Computed values

compound & symmetry & method & result \\
\hline
SrBeF4 & P21/c & r²SCAN & bulk modulus 66 GPa \\
orthorhombic La$_3$Al$_4$ & Cmcm, #63 & r²SCAN & volume 28.2 Å³/atom \\
tetragonal MgFe$_2$Ir$_4$Al(001) & P4/mmm, #123 & r²SCAN & surface energy 2.60 J/m2 \\
rhombohedral ThW$_6$S$_8$ & R$\bar{3}$, #148 & HSE & computed least direct gap 1.48 eV; computed band gap with spin-orbit coupling 1.32 eV \\
trigonal MoGaAl & P3$_2$12, #153 & r2SCAN+rVV10 & energy of formation -0.15 eV/atom \\
hexagonal W$_3$MoSe$_2$S$_6$ & P6$_3$/mmc, #194 & r2SCAN+rVV10 & shear modulus 40 GPa; Young's modulus 97 GPa \\
tetragonal CuHgZnScTe$_4$ & I$\bar{4}$, #82 & r²SCAN & density 5.90 g/cm³; energy above competing phases 94 meV/atom; cohesive energy 2.93 eV/atom \\
tetragonal BaLa$_2$Cu$_2$O$_7$ & I4/mmm, #139 & r²SCAN & largest atomic moment 0.69 μB; magnetisation 0.00 T; lead of parallel spins over the best other order -73 meV per magnetic atom \\
trigonal Cs$_3$BiV$_2$O$_8$ & P$\bar{3}$m1, #164 & r²SCAN & bulk modulus 47 GPa \\
Lu3Cu3Sb4 & I-43d & r²SCAN & net moment 0.00 μB/atom \\
scheelite-type YAsO$_4$ & - & derived from a search for surface states (r2SCAN) & share of the crystal's semilocal gap that the face keeps 96 % \\
monoclinic Na$_2$LiBiO$_4$ & P2/c, #13 & r2SCAN+rVV10 & computed band gap 1.80 eV \\
K8Zn4Ge4O15 & P21 & derived from HSE06, and from the study of self-trapping (r2SCAN, with the carrier's self-interaction removed), with any spin-orbit correction & computed band gap, with any spin-orbit shift, less the depth of the self-trapped hole's level 1.93 eV \\
monoclinic LiSrLaTeO$_6$ & Pc, #7 & r²SCAN & energy of formation -2.55 eV/atom \\
hexagonal Be$_4$Nb$_4$N$_7$(0001) & P6$_3$/m, #176 & r²SCAN & work function 3.53 eV \\
monoclinic Ta$_5$Zn & P2$_1$/m, #11 & r²SCAN & shear modulus 59 GPa; Young's modulus 161 GPa \\